Computed values

3C-SiC [F-43m], B on Si's site next to P on Si's site, 3C polytype, charge 0, Cs symmetry by DFT (r2SCAN) → ⟨d(P–C)⟩ over 4 C neighbors of the defect P 1.830 Å, ⟨d(B–C)⟩ over 3 C neighbors of the defect B 1.757 Å, net μ_spin 0 μ_B